Simulation summary

amorphous HfO2 with 6.7 OH per nm², carrying the product of O-H* + WF6 → O-WF5* + HF, reaction WF5* + H2 → WHF4* + HF, 1.19 nm² cell | ωB97M-V//r2SCAN+rVV10 (remark: not checked against measurements; one patch of a glass that a learned potential made; the precursor's own reaction is doubtful) | activation barrier from the adsorbed state: 1.76 eV | ΔE‡ relative to the separated reactants: 1.60 eV | reaction energy from the separated reactants to the adsorbed products: 0.19 eV | reaction energy from the separated reactants to the separated products: 0.50 eV | byproduct desorption energy, E_des: 0.31 eV
amorphous SiO2 surface bearing 4.1 OH groups per nm², reaction O-H* + Ir(MeCp)(chd) → O-Ir(chd)* + MeCpH (Ir(MeCp)(chd) = (1,3-cyclohexadiene)(methylcyclopentadienyl)iridium), 1.45 nm² cell | rev-vdW-DF2//r2SCAN+rVV10 (remark: r2SCAN+rVV10 missed its lab check on barriers; a lower path may exist; one patch of a glass that a learned potential made; the slab has a lower form) | activation barrier from the adsorbed state: 1.78 eV | ΔE‡ relative to the separated reactants: 0.77 eV
bare Ru(0001), reaction C6H15O3Si* → C6H14O3Si + H* at a full inhibitor layer of trimethoxy(propyl)silane (bound by Si(nPr)(OMe)3 → SiC6H15O3* + ½ H2; 1.9 per nm²), 1.57 nm² cell | r2SCAN+rVV10 (remark: this method missed its lab check on layers' densities and losses) | barrier height: 0.68 eV | ΔE_rxn to the adsorbed products: -0.10 eV | overall reaction energy to the desorbed, non-interacting products: 2.07 eV | byproduct desorption energy, E_des: 2.17 eV
(0001)-oriented 4H-SiC whose topmost Si atoms each carry one chemisorbed H, reaction Ru(PhEt)(Et-chd) → Ru(PhEt)* + Et-chd (Ru(PhEt)(Et-chd) = (1-ethyl-1,4-cyclohexadiene)(ethylbenzene)ruthenium), 0.98 nm² cell | rev-vdW-DF2//r2SCAN+rVV10 (remark: r2SCAN+rVV10 missed its lab check on barriers; a lower path may exist; a structure isn't fully relaxed; crowded by its periodic images; on the hexagonally stacked one of this polytype's two terraces; the saddle may be that of another motion) | activation barrier from the adsorbed state: 1.80 eV | ΔE‡ relative to the separated reactants: 1.09 eV
amorphous MoO3 with 4.1 OH per nm² (a model of molybdenum's native oxide), carrying the product of MoOCl4 → MoOCl3* + Cl*, reaction MoOCl3* + H2 → MoHOCl2* + HCl, 1.46 nm² cell | optB88-vdW//r2SCAN+rVV10 (remark: not checked against measurements; a higher saddle may lie on the way; a lower path may exist; one patch of a glass that a learned potential made; the precursor's own reaction is doubtful) | activation barrier from the adsorbed state: 1.45 eV | ΔE‡ relative to the separated reactants: 1.42 eV
wurtzite CoO(0001) with 5.7 bridging OH per nm² (a model of cobalt's native oxide), reaction O-H* + Ru(cymene)(chd) → O-Ru(cymene)(chd·H)* (Ru(cymene)(chd) = (1,3-cyclohexadiene)(p-cymene)ruthenium), 1.40 nm² cell | optB88-vdW//r2SCAN+rVV10 (remark: r2SCAN+rVV10 missed its lab check on barriers; a lower path may exist; this method nearly closes the oxide's gap) | activation barrier from the adsorbed state: 0.95 eV | ΔE‡ relative to the separated reactants: -0.36 eV
W(110), with half a layer of O in threefold hollows (2×1), reaction C4H9S* → C4H9* + S* at a full inhibitor layer of butanethiol (bound by BuSH → C4H9S* + ½ H2; 5.3 per nm²), 1.70 nm² cell | rev-vdW-DF2//r2SCAN+rVV10 (remark: r2SCAN+rVV10 missed its lab check on layers' densities and losses) | barrier height: 0.95 eV
TiN(111), with a full layer of O in the places of the next N, and H on one O in three, carrying the product of O-H* + RuCpEt(CO)2 → O-RuEt(CO)2* + CpH, reaction RuEt(CO)2* + H2 → RuH(CO)2* + C2H6, 0.93 nm² cell | optB88-vdW//r2SCAN+rVV10 (remark: not checked against measurements; a higher saddle may lie on the way; the precursor's own reaction is doubtful) | activation barrier from the adsorbed state: 1.36 eV | ΔE‡ relative to the separated reactants: 1.22 eV
2×1 reconstruction of Si(100) with one NH2 and one H coadsorbed on each dimer and NH2 at the same end of every dimer in a row, reaction Si-H* + Hf(NEtMe)4 → Si-Hf(NEtMe)3* + HNEtMe (Hf(NEtMe)4 = tetrakis(ethylmethylamido)hafnium), 1.18 nm² cell | rev-vdW-DF2//r2SCAN+rVV10 (remark: r2SCAN+rVV10 missed its lab check on barriers; a lower path may exist; crowded by its periodic images) | activation barrier from the adsorbed state: 1.01 eV | ΔE‡ relative to the separated reactants: 0.16 eV
uncovered WC(0001) terminated by W, reaction Hf(NMe2)4 → Hf(NMe2)3* + NMe2* (Hf(NMe2)4 = tetrakis(dimethylamido)hafnium) at a full inhibitor layer of aniline (bound by aniline → C6H6N* + ½ H2; 3.4 per nm²), 0.88 nm² cell | optB88-vdW//r2SCAN+rVV10 (remark: not checked against measurements; crowded by its periodic images; from a constrained structure, not a true saddle; the layer has a lower form) | activation barrier from the adsorbed state: 6.87 eV
bare copper(111), reaction Mn(iPr-amd)2 → C16H33MnN4* + H* (by C-H scission; Mn(iPr-amd)2 = bis(N,N'-diisopropylacetamidinato)manganese), 1.48 nm² cell | RPBE//r2SCAN+rVV10 (remark: r2SCAN+rVV10 missed its lab check on barriers; crowded by its periodic images; the adsorbed molecule has a nearly broken bond) | activation barrier from the adsorbed state: 1.34 eV
NiAl(110) (clean surface), reaction Ru(tmm)(CO)3 → Ru(CO)3* + tmm* (Ru(tmm)(CO)3 = tricarbonyl(trimethylenemethane)ruthenium), 0.92 nm² cell | r2SCAN+rVV10 (remark: this method missed its lab check on barriers; a higher saddle may lie on the way; the adsorbed molecule has a nearly broken bond; the saddle covers only part of the step; the saddle may be that of another motion) | activation barrier from the adsorbed state: 0.72 eV
hydroxylated monoclinic ZrO2(-111), with 4.5 bridging OH per nm², carrying the product of O-H* + Mo(NMe2)4 → O-Mo(NMe2)3* + HNMe2, reaction Mo(NMe2)3* + H2 → MoH(NMe2)2* + HNMe2 (with further changes of bonds), 1.33 nm² cell | optB88-vdW//r2SCAN+rVV10 (remark: not checked against measurements; a barrierless path may exist; a bond of the adsorbed molecule is much longer than in the gas; includes a rearrangement of the surface; the precursor's own reaction is doubtful) | activation barrier from the adsorbed state: 0.98 eV
non-crystalline Ta2O5 with 4.7 OH nm⁻², on which O-H* + MoOF4 → O-MoOF3* + HF has taken place, reaction MoOF3* + H2 → MoHOF2* + HF, 1.27 nm² cell | ωB97M-V//r2SCAN+rVV10 (remark: not checked against measurements; an unconfirmed saddle; one patch of a glass that a learned potential made; the precursor's own reaction is doubtful; the slab has a lower form) | activation barrier from the adsorbed state: 1.38 eV | ΔE‡ relative to the separated reactants: 1.30 eV
Si0.5Ge0.5(100)(2×1) at 1 ML H coverage (one H on each dimer atom), reaction Si-H* + MoCl5 → Si-MoCl4* + HCl, 1.22 nm² cell | HSE06-D3(BJ)//r2SCAN+rVV10 (remark: r2SCAN+rVV10 missed its lab check on barriers; one random arrangement of the alloy) | activation barrier from the adsorbed state: 0.64 eV | ΔE‡ relative to the separated reactants: -0.44 eV
clean CoSi2(111) terminated by a Si-Co-Si trilayer, reaction [C6H6N]* + MoCl5 → Cl* + [C6H6N]MoCl4 at a full inhibitor layer of aniline (bound by aniline → C6H6N* + H*; 3.6 per nm²), 1.10 nm² cell | rev-vdW-DF2//r2SCAN+rVV10 (remark: not checked against measurements; an unconfirmed saddle; the adsorbed precursor is ionized, so this holds only at about one per cell) | activation barrier from the adsorbed state: 1.80 eV
clean c-TaN(100), distorted, reaction RuCpEt(CO)2 → C9H9O2Ru* + H* (by C-H scission, on the surface's metal atoms; RuCpEt(CO)2 = dicarbonyl(cyclopentadienyl)(ethyl)ruthenium), 1.54 nm² cell | rev-vdW-DF2//r2SCAN+rVV10 (remark: r2SCAN+rVV10 missed its lab check on barriers; a structure isn't fully relaxed; its electronic state is in doubt; the ideal slab's distortion is peculiar to this cell) | activation barrier from the adsorbed state: 1.37 eV | ΔE‡ relative to the separated reactants: -1.16 eV
OH-terminated disordered RuO2 layer on Ru(0001) at 3.8 OH/nm², modelling native ruthenium oxide, reaction C4H12NSi* + H2 → C4H13NSi + H* at a full inhibitor layer of bis(dimethylamino)dimethylsilane (bound by SiMe2(NMe2)2 + H* → SiC4H12N* + C2H7N; 1.9 per nm²), 1.57 nm² cell | RPBE//r2SCAN+rVV10 (remark: r2SCAN+rVV10 missed its lab check on layers' densities and losses; its electronic state is in doubt; one patch of a glass that a learned potential made; the reference surface relaxed to a lower form) | activation barrier from the adsorbed state: 2.23 eV | ΔE‡ relative to the separated reactants: 2.28 eV | reaction energy from the separated reactants to the adsorbed products: 0.46 eV | reaction energy from the separated reactants to the separated products: 0.51 eV | reaction energy between isolated reactants and isolated products, surface annealed: 0.22 eV | byproduct desorption energy, E_des: 0.05 eV
bare Pt(111), reaction C5H14NSi* → CH2* + C4H12NSi* at a full inhibitor layer of (dimethylamino)trimethylsilane (bound by SiMe3(NMe2) → SiC5H14N* + ½ H2; 1.8 per nm²), 1.67 nm² cell | optB88-vdW//r2SCAN+rVV10 (remark: r2SCAN+rVV10 missed its lab check on layers' densities and losses) | barrier height: 0.80 eV
bare Mo(110), reaction C6H5* + H2 → C6H6 + H* at a full inhibitor layer of C6H6 (bound by C6H6 → C6H5* + ½ H2; 2.6 per nm²), 1.54 nm² cell | RPBE//r2SCAN+rVV10 (remark: r2SCAN+rVV10 missed its lab check on layers' densities and losses; a lower path may exist) | activation barrier from the adsorbed state: 0.72 eV | ΔE‡ relative to the separated reactants: 0.79 eV | largest Ea from a path minimum: 0.88 eV
bare cobalt(0001), reaction C5H14NSi* + H2O → SiMe3(NMe2) + OH* at a full inhibitor layer of (dimethylamino)trimethylsilane (bound by SiMe3(NMe2) → SiC5H14N* + ½ H2; 2.0 per nm²), 1.47 nm² cell | optB88-vdW//r2SCAN+rVV10 (remark: r2SCAN+rVV10 missed its lab check on layers' densities and losses) | activation barrier from the adsorbed state: 0.85 eV | ΔE‡ relative to the separated reactants: 0.39 eV | largest Ea from a path minimum: 0.85 eV | reaction energy from the separated reactants to the adsorbed products: -0.94 eV | reaction energy from the separated reactants to the separated products: 0.04 eV | byproduct desorption energy, E_des: 0.99 eV
AlN(0001), with NH2 on three in four of the top Al atoms and NH3 on the rest, carrying the product of N-H* + Ru(EtCp)(NC4H4) → N-Ru(EtCp)* + pyrrole, reaction Ru(EtCp)* + H2 → RuH* + EtCpH, 1.00 nm² cell | r2SCAN+rVV10 (remark: not checked against measurements; a higher saddle may lie on the way; the polar slab has an unscreened field; the precursor's own reaction is doubtful) | activation barrier from the adsorbed state: 1.15 eV | ΔE‡ relative to the separated reactants: 1.07 eV
β-Si3N4(0001) with 6.0 OH and 6.0 NH per nm², carrying the product of Ru(chd)(CO)3 → Ru(chd)(CO)2* + CO, reaction Ru(chd)(CO)2* + H2 → Ru(chd)(CO)(H2)* + CO, 1.50 nm² cell | ωB97M-V//r2SCAN+rVV10 (remark: not checked against measurements; the reference surface relaxed to a lower form; the slab has a lower form) | activation barrier from the adsorbed state: 1.37 eV | ΔE‡ relative to the separated reactants: 1.28 eV | largest Ea from a path minimum: 1.64 eV | reaction energy from the separated reactants to the adsorbed products: 0.81 eV | reaction energy from the separated reactants to the separated products: 0.94 eV | byproduct desorption energy, E_des: 0.13 eV
amorphous Al2O3 surface bearing 7.2 OH groups per nm², reaction C8H17S* + H2 → OctSH + H* at a full inhibitor layer of 1-octanethiol (bound by OctSH + OH* → C8H17S* + H2O; 4.5 per nm²), 1.11 nm² cell | optB88-vdW//r2SCAN+rVV10 (remark: r2SCAN+rVV10 missed its lab check on layers' densities and losses; one patch of a glass that a learned potential made; the slab has a lower form) | activation barrier from the adsorbed state: 1.53 eV | ΔE‡ relative to the separated reactants: 1.45 eV | reaction energy from the separated reactants to the adsorbed products: 0.76 eV | reaction energy from the separated reactants to the separated products: 2.07 eV | byproduct desorption energy, E_des: 1.31 eV
TiC(100) (clean surface), reaction RuO4 → RuO2* + O* + O*, 1.21 nm² cell | optB88-vdW//r2SCAN+rVV10 (remark: r2SCAN+rVV10 missed its lab check on barriers; a structure isn't fully relaxed; its electronic state is in doubt; the path was followed in a higher electronic state) | activation barrier from the adsorbed state: 1.06 eV | ΔE‡ relative to the separated reactants: -3.07 eV | largest Ea from a path minimum: 1.33 eV
GaN(0001) with 3/4 ML OH and 1/4 ML H2O on the top-layer Ga atoms, reaction O-H* + MoO2Cl2 → O-MoO2Cl* + HCl, 1.05 nm² cell | HSE06-D3(BJ)//r2SCAN+rVV10 (remark: r2SCAN+rVV10 missed its lab check on barriers; a lower path may exist; includes a rearrangement of the surface; other bonds change too; the polar slab has an unscreened field; the slab has a lower form) | activation barrier from the adsorbed state: 1.10 eV